{"formula": "elementary step (CH₃)₃CNH₂* → CH₃C(CH₂)(CH₃)NH₂* + H* on CH₃-covered Ru(0001) with 5.9 preadsorbed CH₃ per nm²", "case": "in-plane cell area 1.02 nm²", "xc": "RPBE//rev-vdW-DF2", "remark": "any barrier to entering the layer is left out", "apparent activation energy relative to the gas-phase reactant [eV]": 1.68}
{"formula": "elementary step N₂H₄* → NH₂NH* + H* on CO-covered Mo(321) with 9.0 preadsorbed CO per nm²", "case": "in-plane cell area 1.11 nm²", "xc": "RPBE//rev-vdW-DF2", "remark": "the layer has a lower arrangement that the search missed; counts from the reactant's rearranged layer; the search may have missed a lower arrangement of the layer; any barrier to entering the layer is left out", "apparent activation energy relative to the gas-phase reactant [eV]": 0.04}
{"formula": "Ir(CH₂CHCH₂)₃* → Ir(CH₂CHCH₂)₂(CH₂CHCH)* + H* on Ir(111) precovered with 7.4 O/nm²", "case": "in-plane cell area 1.61 nm²", "xc": "rev-vdW-DF2", "remark": "this method missed its lab check on clean surfaces' barriers; the barrier may be too low, as DFT didn't follow the whole path; any barrier to entering the layer is left out", "apparent activation energy relative to the gas-phase reactant [eV]": -0.41}
{"formula": "(CH₃)₃CNH₂* → CH₃C(CH₂)(CH₃)NH₂* + H* on acac-precovered Rh(111) (1.9 acac/nm²)", "case": "1.57 nm² cell, acac: acetylacetonate", "xc": "optB88-vdW//rev-vdW-DF2", "remark": "the same calculation in rev-vdW-DF2 missed its lab check on clean surfaces' barriers; any barrier to entering the layer is left out", "apparent activation energy relative to the gas-phase reactant [eV]": -0.71}